Computed values

hydroxylated monoclinic ZrO2(-111), with 4.5 bridging OH per nm², reaction (O)2Zr(NEtMe)2* + H2O → (O)2Zr(NEtMe)(OH)* + HNEtMe (co-reactant's ligand exchange; following O-H* + Zr(NEtMe)4 → O-Zr(NEtMe)3* + HNEtMe and then O-H* + O-Zr(NEtMe)3* → (O)2Zr(NEtMe)2* + HNEtMe; the grafted Zr is bonded to four O of the surface), 1.33 nm² cell
functional: RPBE//r2SCAN+rVV10
remark: not checked against measurements; the reference surface relaxed to a lower form
reaction energy (from the separated reactants to the separated products, at the best site found): -1.28 eV

monoclinic HfO2, Hg-for-Hf substitution, -1 charge state, S = 1/2, symmetry close to C1
functional: r2SCAN on HSE06 geometries
net spin on all the Hf atoms: -0.01 electrons
net spin on all the Hg atoms: 0.20 electrons
net spin on all the O atoms: 0.81 electrons

monoclinic As2Se3 [C2/m, No. 12], Co in an interstitial position
functional: r2SCAN+rVV10
Bader charge of the Co atom (defect charge +3): 0.56 e
Bader charge of the Co atom (defect charge +1): 0.57 e
Bader charge of the Co atom (defect charge 0): 0.37 e

C2H4* on Al/Cu-terminated η2-CuAl(001), Miller indices in the b < c < a setting
functional: r2SCAN+rVV10//rev-vdW-DF2
remark: the same calculation in rev-vdW-DF2 missed its lab check on binding energies
harmonic free energy of adsorption at 10 Pa (200 °C): -0.15 eV
harmonic free energy of adsorption at 10 Pa (300 °C): 0.10 eV
harmonic free energy of adsorption at 10 Pa (400 °C): 0.35 eV